HSE gives AuSBr (P2_1/c) a computed energy gap of 1.60 eV.

r2SCAN+rVV10 gives CdNa2Cl4 (I-42d) an energy relative to the most stable decomposition products of 45 meV atom⁻¹.

r2SCAN+U+rVV10 predicts that WOCl2 (P4_2/mcm) has an average volume per atom of 20.3 A^3/atom.

r2SCAN+rVV10 predicts that ZrMn2N2 (C2/m) has a magnetic moment per atom of 0.00 μB/atom.

r2SCAN+rVV10 gives SnTiS3 (Pnma) a formation energy of -1.09 eV atom⁻¹.

GGA-PBE gives ordered Ga0.5Al1.5O3 (R3) an average volume per atom of 9.1 A^3/atom.

r2SCAN+rVV10 gives CdTlICl2 (Imma) a density of 5.62 g/cm^3 and a cohesive energy of 2.66 eV atom⁻¹.

r²SCAN predicts that PtCoF6 (R-3) has a density of 6.23 g/cm^3, an energy relative to the most stable decomposition products of -89 meV atom⁻¹ and a cohesive energy of 3.80 eV atom⁻¹. In experiments on it, the density is 6.09 g/cm³ (LiSbF6 type, powder).

HSE predicts that Cs2Te (P-62m) has a computed lowest direct bandgap of 2.31 eV. Experimentally, Cs2Te (Pnma) has a band gap of 3.3 eV.

HSE predicts that SnCsS2 (C2) has a computed energy gap of 2.66 eV.

HSE gives Mg4ThAs4 (P-3m1) a computed energy gap of 0.00 eV.

r²SCAN gives AlAgMg (Cmcm) a formation energy of -0.15 eV atom⁻¹.

r2SCAN+rVV10 gives FeBr3 (P63/mcm) an average volume per atom of 27.7 A^3/atom.

r²SCAN predicts that BaC2O5 (P2/c) has a density of 3.52 g/cm^3, an energy relative to the most stable decomposition products of 75 meV atom⁻¹ and a cohesive energy of 5.90 eV atom⁻¹.

r²SCAN gives IrCoTa (P6_3/mmc) a maximum on-site magnetic moment of 0.98 Bohr magnetons, a spontaneous magnetization of 0.00 T, an abs(P(EF)) of 0.0 % and an E(lowest non-FM order) − E(FM) of -4.4 meV per magnetic atom.

r2SCAN+U gives CoGeF8 (P-1) a magnetic moment per atom of 0.00 μB/atom.